First-principles data

With r2SCAN+SOC, we obtain for LaPd2Ga in R-3m a formation energy of -0.87 eV/atom.
Calculations on AlB2-type TiB₂ with optB88-vdW yield a density of states within about 0.4 eV of the Fermi level of 0.145 states/eV per atom.
Calculations on a Zr-for-Pd substitution (Zr_Pd) (site 2 of 3) in tetragonal PdSe in No. 84 (1 in 16) with SCAN+rVV10 yield a density of states within about 0.4 eV of the Fermi level of 0.243 states/eV per atom.
With vdW-DF3-opt2, we obtain for rhombohedral ordered Ga₀.₂Al₀.₈As₀.₂Sb₀.₈ in No. 160 (remark: doubtful: it includes the strain energy of another functional's geometry) a formation energy of -0.19 eV/atom.
Calculations on MgSc2In in P4/mmm with DFT (LDA) yield a density of states within about 0.4 eV of the Fermi level of 0.918 states/eV per atom.
Calculations on tetragonal Sr₃MnSnO₇ in No. 107 with hybrid DFT (HSE06) (remark: not the ground state; doubtful) yield a theoretical band gap of 0.35 eV.
With MS-B86bl, we obtain for rhombohedral BaPd₂Au (101̄0) in No. 166 (4.0 Å film) (remark: doubtful: it includes the strain energy of another functional's geometry) a surface energy of 0.92 J/m2.
Calculations on orthorhombic ordered Mg₀.₅Cd₀.₅S₀.₅Se₀.₅ (010) in No. 26 (14.4 Å film) with HISS yield a theoretical band gap of 3.16 eV.
Calculations on neutral Cu on the Ag site (Cu_Ag) (next to 8 Ag and 4 Cu) in tetragonal Ag₇Cu in No. 139 (32-atom cell) with DFT-PBEsol yield a density of states within about 0.4 eV of the Fermi level of 0.282 states/eV per atom.
With DFT-PBEsol, we obtain for the (110) surface of CoPd4Al5 in P4/mmm (6.3 Å film) a mean distance to the nearest neighbour of 2.540 Å, a distance between the film's outermost nuclei of 4.353 Å and a shortest distance between two atoms of 2.362 Å.
Calculations on rhombohedral Ba₂MgAu₆Si (112̄0) in No. 166 (10.1 Å film) with r2SCAN+SOC (remark: doubtful) yield a density of states within about 0.2 eV of the Fermi level of 0.405 states/eV per atom.
Calculations on a neutral P monovacancy (V_P) (next to 4 Al) in orthorhombic ordered Ga₀.₂Al₀.₈P₀.₄As₀.₆ in No. 44 (30-atom cell) with DD-r2SCANH (remark: doubtful: the moment doesn't fit the electron count, so bands are partly filled on this k-mesh) yield a theoretical widest gap near the Fermi level of 0.905 eV, a theoretical gap between filled and empty levels of 0.000 eV, a net spin moment of the cell of 0.504 μB and a largest spin moment on one atom of 0.031 μB.
With optB86b-vdW, we obtain for the (110) surface of MgSc2Zn in P4/mmm (9.4 Å film) a theoretical band gap of 0.00 eV.
Calculations on a Cs-for-K substitution (Cs_K) in rinneite K₃NaFeCl₆ (1 in 12) with r2SCAN+rVV10 (remark: doubtful: the cells may differ in a second way, such as a distortion that only some of them made, so their differences needn't come from the stated change) yield a theoretical widest gap near the Fermi level of 1.468 eV and a theoretical gap between filled and empty levels of 1.071 eV.
Calculations on rhombohedral VFe₄AlSi₂ (112̄0) in No. 166 (9.8 Å film) with DFT (r2SCAN) yield a surface energy of 2.88 J/m2.
With DFT-PBEsol, we obtain for an As-for-Te substitution (As_Te) in triclinic ZnGaAlSe₃Te in No. 1 (1 in 5) a net spin moment of the cell of 1 μB and a largest spin moment on one atom of 0.331 μB.
Calculations on a neutral interstitial B atom (Bᵢ) in tetragonal SrPd₄Si₂ in No. 136 (28-atom cell) with DFT (LDA) yield a density of states within about 0.4 eV of the Fermi level of 0.445 states/eV per atom.
With PET-OMat-S (machine-learned potential), we obtain for tetragonal Cr₄Al₅ in No. 139 a formation energy of 0.02 eV/atom.
With hybrid DFT (HSE06), we obtain for rhombohedral Sc₄Ir₃Ag (112̄0) in No. 166 (4.6 Å film) (remark: doubtful: it includes the strain energy of another functional's geometry) a surface energy of 1.53 J/m2.
Calculations on a Zn-for-Mn substitution (Zn_Mn) in cubic MnCo₂Ge in No. 225 (1 in 8) with DFT (LDA) yield a substitution energy of -0.02 eV.
Calculations on the (10-10) surface of LaIr in P63/mmc (3.8 Å film) with TM yield a work function of 2.25 eV.
Calculations on Mo substituting for W in TiWP2 in P-3m1 (1 in 9) with HISS yield a density of states within about 0.4 eV of the Fermi level of 0.307 states/eV per atom.
With hybrid DFT (HSE06), we obtain for rhombohedral ScRh₄Ga₃ in No. 166 a density of states within about 0.4 eV of the Fermi level of 0.219 states/eV per atom.
With hybrid DFT (HSE06), we obtain for orthorhombic AgAlSe₂ in No. 43 a theoretical band gap of 2.32 eV. Experimentally, AgAlSe2 (chalcopyrite, I-42d) has a band gap of 2.55 eV.
Calculations on a nanosheet of hexagonal YHBrI in No. 186 (2 layers) with rVV10 (remark: doubtful) yield an ionization potential of 5.96 eV.
With DFT (r2SCAN), we obtain for triclinic ZrV₉Mo₂Si₄ in No. 1 (far pair) a density of states within about 0.4 eV of the Fermi level of 1.002 states/eV per atom.
With DFT-PBEsol, we obtain for a (110)-oriented slab of ScPtGaAl (about 12 Å thick (on the ordered crystal's own axes), with Ti for the outermost Sc) a density of states within about 0.2 eV of the Fermi level of 0.589 states/eV per atom.
Calculations on Ge substituting for In (site 2 of 2) in Ca9In3O2 in P-3m1 (1 in 6) with DFT (r2SCAN) yield a substitution energy of -0.41 eV.
With r2SCAN+rVV10, we obtain for Al substituting for Pb (site 1 of 2) in KNaPb2Br6 in R3 (1 in 6) a net spin moment of the cell of 1 μB and a largest spin moment on one atom of 0.374 μB.
With hybrid DFT (HSE06), we obtain for tetragonal MnFeSn₄ (100) in No. 97 (9.7 Å film) a density of states within about 0.2 eV of the Fermi level of 0.449 states/eV per atom, a spin polarisation near the Fermi level of -27.72 % and a largest spin moment on one atom of 4.066 μB.
With PET-OMat-S (machine-learned potential), we obtain for trigonal PdAuNiSn₂ in No. 156 (remark: without LO-TO splitting) a highest zone-center phonon of 198 cm-1.
With DFT-PBEsol, we obtain for tetragonal GdNbO₄ in No. 141 a formation energy of -3.15 eV/atom.